{"compound": "sphalerite-structure ZnO:(Na,Al) with 25 at.% Na and 25 at.% Al relative to all cations", "system": "σ = 0, single SQS configuration, Zn24Na12Al12O48", "method": "HSE06 on r2SCAN+rVV10 geometries", "remark": "not checked against measurements", "valence-band maximum relative to that of the wurtzite phase, aligned at the anions [eV]": -0.06, "ΔEc relative to wurtzite (anion-aligned) [eV]": -0.06}
{"compound": "orthorhombic titanium disilicide", "space_group": "Cmcm", "system": "ruthenium diffusion via vacancies, substituting for Ti, with an Ti vacancy partner, cell setting a < c < b", "method": "optB86b-vdW on r2SCAN geometries", "remark": "not checked against measurements", "vacancy–solute binding energy, positive for attraction [eV]": 0.11}
{"compound": "zinc oxide", "system": "Ag_Zn-Li_i, charge 0, Cs symmetry, local vibrational mode: the 4th highest of 6, in a phonon gap", "method": "r²SCAN", "fraction of the mode's kinetic energy localized on the defect's Li atom": 0.51, "fraction of the mode's kinetic energy on a nearby O atom": 0.12, "mode kinetic energy fraction on O at 1.83 Å from the defect's Li": 0.05, "mode kinetic energy fraction on O at 1.82 Å from the defect's Li": 0.04, "higher of the kinetic energy distribution (KED) fractions for the 2 zinc atoms 2.49 Å from the defect's lithium": 0.04, "lower of the kinetic energy distribution (KED) fractions for the 2 zinc atoms 2.49 Å from the defect's lithium": 0.04}
{"compound": "Si2Cl6 adsorbed on bare GaAs(110)", "system": "coverage 0.74 per nm², intact", "method": "r2SCAN+rVV10", "remark": "this method missed its lab check; at best metastable, as a reacted form is lower in r2SCAN+rVV10", "adsorption energy (negative if bound) [eV]": -0.61}
{"compound": "a free-standing (101) film of 8 cation layers cut from polar orthorhombic (Pca21) HfO2", "system": "polar axis c, with 1 HCl taken up on each face per 36 Å² cell", "method": "r2SCAN+rVV10", "remark": "not checked against measurements; the bare film is only metastable; it may have no barrier to the lower form; sensitive to the arrangement of H; only metastable", "change in ionization potential relative to the bare film (from the bulk VBM, averaged over both surfaces) [eV]": 1.41}
{"compound": "gaseous Mo(C6H6)(CO)2", "system": "name: (benzene)dicarbonylmolybdenum", "method": "G0W0@ωB97X-D3(BJ)//ωB97X-D3(BJ)", "remark": "not checked against measurements", "ionization energy of occupied level 1, counted from the highest, degenerate levels grouped [eV]": 6.9, "ionization energy of occupied level 2, counted from the highest, degenerate levels grouped [eV]": 7.0, "ionization energy of occupied level 3, counted from the highest, degenerate levels grouped [eV]": 7.3, "ionization energy of occupied level 4, counted from the highest, degenerate levels grouped [eV]": 10.8, "ionization energy of occupied level 5, counted from the highest, degenerate levels grouped [eV]": 12.8, "ionization energy of occupied level 6, counted from the highest, degenerate levels grouped [eV]": 13.5}
{"compound": "gaseous Pt(CO)2(NCMe)⁺", "system": "doublet, rearranged, cation of: (acetonitrile)dicarbonylplatinum", "method": "ωB97X-D3(BJ)", "minimum internuclear distance r_min(Pt–C) [Å]": 1.921, "Pt–N separation [Å]": 2.056}
{"compound": "amorphous Ga-Zn-O with Ga:Zn = 1:2", "system": "O atom (neighbours Ga at 1.82 Å (which has 4 O), Ga at 1.89 Å (4 O), Ga at 1.91 Å (4 O); 2.5 Å from the defect) at an O vacancy (charge +2; the missing O was bonded to 2 Ga and 2 Zn; nearest metals Zn at 2.1 Å, Ga at 2.2 Å, Ga at 2.5 Å, Zn at 2.6 Å and Zn at 3.1 Å)", "method": "r²SCAN", "remark": "such values missed their lab check; a learned potential made the glass; includes a lasting rearrangement of the glass", "¹⁷O quadrupolar coupling constant C_Q [MHz]": 6.37, "EFG tensor asymmetry": 0.24}
{"compound": "AlN(10-10) fully terminated with F on the top Al atoms and H on the top N atoms, one per atom", "system": "recoil ejection of Al from the surface, individual trajectory of aluminum recoiling perpendicularly outward from 2.45 Å below the slab's highest atom, initial kinetic energy 23.61 eV, 4 Al–N bonds to the surface, 0 K, 0.93 nm² cell", "method": "r2SCAN molecular dynamics", "Al restoring force (t = 4.21 fs) [eV/Å]": 6.11, "Al restoring force (t = 8.71 fs) [eV/Å]": 4.85, "Al restoring force (t = 12.7 fs) [eV/Å]": 4.62, "Al restoring force (t = 17.81 fs) [eV/Å]": 5.45, "Al restoring force (t = 23.41 fs) [eV/Å]": 4.73, "Al restoring force (t = 28.55 fs) [eV/Å]": 4.49}
{"compound": "the gas-phase protolysis InH2(CH3) + H2 → InH3 + CH4", "method": "PBE0-D3(BJ)//ωB97X-D3(BJ)", "remark": "the same calculation in ωB97M-V missed its lab check on activation energies", "H(TS) − H(separated reactants) at 298 K on the singlet (S = 0) surface [kJ/mol]": 127.8}
{"compound": "MgO(111) bearing 13.1 bridging OH per nm²", "system": "band of the C-H stretch of CH3 bonded to N (mixed with the antisymmetric C-H stretch of CH3 bonded to N; the 2nd highest in wavenumber of 3 such; 5 modes per cell) at the reacting site after the step O-H* + Hf(NMe2)4 → O-Hf(NMe2)3* + HNMe2, computational cell 0.9 nm² in area", "method": "r2SCAN+rVV10", "remark": "not checked against measurements; the product may have lower forms", "surface-normal component of the infrared intensity per cell [km/mol]": 190}
{"compound": "initially bare tetragonal SrTiO3(001), SrO-ended, after replacing 2.5 O per nm² by S", "system": "reaction O(surface) + H2S(g) → S(surface) + H2O(g), periodic surface cell, 1.21 nm² in area", "method": "r2SCAN+rVV10", "remark": "not checked against measurements", "mean energy of reaction for building up this coverage from zero [eV]": -1.12, "mean ΔE_rxn from 0.8 nm⁻² up to this coverage [eV]": -1.00}
{"compound": "reaction MoHCp(CO)3* → MoHCp(CO)2* + CO* on Mo(110) precovered with 11.4 H per nm²", "system": "slab area 1.75 × 10⁻¹⁴ cm² per cell", "method": "harmonic transition-state theory on rev-vdW-DF2", "remark": "this method missed its lab check on clean surfaces' barriers; it may split as it lands; the saddle has no imaginary mode on a rigid slab; DFT didn't follow the whole path; the saddle is mainly another motion than the bond's breaking; may be too fast, as any rise to the separated fragments isn't counted", "log10(k1/s⁻¹), forward step, T = 200 °C": 12.3, "log10(k1/s⁻¹), forward step, T = 300 °C": 12.4, "log10(k1/s⁻¹), forward step, T = 400 °C": 12.5}
{"compound": "reaction W(CH3)6(g) + 2 SiH2I2(g) → WSi2(s) + 6 CH3(g) + 4 HI(g)", "method": "CCSD(T) with measured sublimation enthalpies and rev-vdW-DF2's formation energy of the solid", "ΔrH(298 K) [eV]": 7.30}
{"compound": "amorphous 10:1:1 indium-gallium-zinc oxide", "system": "O atom (neighbours Ga at 1.89 Å (which has 3 O), In at 2.14 Å (5 O), In at 2.29 Å (5 O), In at 2.29 Å (6 O); 2.27 Å from the defect) at an O vacancy (charge 0; the missing O was bonded to 2 In and 1 Ga; nearest metals Ga at 1.5 Å, In at 1.6 Å, In at 2.3 Å, In at 3.2 Å and In at 3.5 Å)", "method": "HSE06 on r2SCAN geometries", "remark": "such values missed their lab check; a learned potential made the glass", "¹⁷O quadrupolar coupling constant C_Q [MHz]": 3.18, "EFG tensor asymmetry": 0.58}
{"compound": "InGaZnO4 (R3m) with Ge on 25% of the Zn sites (3.1×10²¹ cm⁻³)", "system": "crystal with Ga and Zn in separate layers, periodic array of neutral dopants, at the undoped r2SCAN lattice, site symmetry m, no spin-orbit coupling", "method": "TASK on r2SCAN geometries", "remark": "not checked against measurements; the host is distorted throughout the cell; the conduction band edge is ill-defined", "shift of the lowest split CBM level upon doping [eV]": -1.595, "spectral weight carried by the lowest level arising from the conduction-band-edge splitting [%]": 33, "shift with doping of the next-to-lowest level of the split conduction band minimum (CBM) [eV]": 0.780, "spectral weight of the second-lowest level of the split conduction band edge [%]": 59}
{"compound": "zircon (ZrSiO4)", "system": "Ru_i", "method": "r2SCAN with HSE06 band edges", "remark": "a lower state may be missing; less sure for a partly filled d or f shell; an unsure finite-size correction; the host's gap may be too narrow", "E(+3/+2) - E_VBM [eV]": 1.81, "E_CBM - E(+3/+2) [eV]": 4.63}
{"compound": "hexagonal gallium nitride", "space_group": "P6_3mc", "system": "primary knock-on gallium atom, wurtzite, PKA coordinated by 4 N, 192-atom box at 0 K, initial velocity along [-0.52 1 -0.48 0.13], 41° from the closest bond, line of flight 0.5 Å from the Ga atom 3.2 Å in front, single 46.9 eV event", "method": "RPBE on r2SCAN geometries", "remark": "not checked against measurements", "trajectory maximum of E_pot − E_pot(perfect crystal) [eV]": 35.09}
{"compound": "amorphous Ga-Zn-O with Ga:Zn = 1:5", "system": "Zn atom (bonded to 4 O; 3.97 Å from the defect) (the lower in coupling of 2 such) at an O vacancy (charge 0; the missing O was bonded to 1 Ga and 3 Zn; nearest metals Zn at 1.4 Å, Zn at 1.8 Å, Zn at 1.9 Å, Ga at 3.0 Å and Zn at 3.4 Å)", "method": "HSE06 on r2SCAN geometries", "remark": "such values missed their lab check; a learned potential made the glass; includes a lasting rearrangement of the glass", "⁶⁷Zn quadrupolar coupling constant C_Q [MHz]": -20.4}
{"compound": "HfSiO4", "space_group": "I41/amd", "system": "F on O's site next to interstitial H, charge +1, spin 1/2, about C1 symmetry, nucleus: F with 1 Si at 1.70 Å and 2 Hf at 2.28 to 2.60 Å, part of the defect, 2.01 Å from the atom with the most spin", "method": "DD-PBE0 on HSE06 geometries", "remark": "this charge is never the stable one", "¹⁹F isotropic hfc constant [MHz]": 408, "¹⁹F dipolar hyperfine coupling T (A∥ = A_iso + 2T) [MHz]": 115, "spin-up minus spin-down electron count in the atom's Voronoi cell [electrons]": 0.057}
{"compound": "V_O plus 2 N replacing 2 neighboring O, near the a-HfO2/a-In2O3 heterointerface", "system": "a-In2O3 side of interface 1, d = 1.3 Å", "method": "HSE", "remark": "one site in one model; a nearby site is lower; a lower state of another sort isn't counted; a lower structure may be missing; the defect moves or rebonds away from this site; an unsure charge correction; not checked against measurements", "ΔE_pass vs. gas-phase N2 and O2 molecules, negative if exothermic, EF at the mid-gap of a-In2O3 [eV]": 4.34}
{"compound": "Pt", "space_group": "Fm-3m", "system": "Br trapped at a vacancy, Br next to 12 Pt, including the vacancy's formation, Br taken from HBr with release of H2", "method": "RPBE on rescaled r2SCAN geometries", "remark": "not checked against measurements; run without spin, though r2SCAN would give the crystal moments", "solution energy without ZPE correction [eV]": 3.41, "solution energy with zero-point vibrational energy (ZPVE) evaluated at the r2SCAN level [eV]": 3.41}
{"compound": "an O vacancy with added 2 H near the interface of amorphous ZrO2 on amorphous Al2O3", "system": "0.1 Å into the amorphous Al2O3 from interface 1", "method": "TASK", "remark": "one site in one model; a nearby site is lower; a lower state of another sort isn't counted; the same calculation in HSE06 missed its lab check", "ε(+2/0) − E_VBM, a-ZrO2 [eV]": 2.76}
{"compound": "α-cristobalite SiO2(101) with 4.9 single silanols per nm²", "system": "band of the wag of OH2 bonded to Mg (mixed with the rock of OH2 bonded to Mg; skeletal bend at Si bonded to four O; one mode per cell) at the reacting site before the step Mg-O-H* + HfCl4 → Mg-O-HfCl3* + HCl (earlier: MgCp2 binds at O-H and loses Cp as CpH, then H2O replaces the grafted group's Cp with OH, releasing CpH), 1.6 nm² cell", "method": "rev-vdW-DF2", "remark": "not checked against measurements; other bonds also changed, which the equation doesn't show", "surface-normal component of the infrared intensity per cell [km/mol]": 22}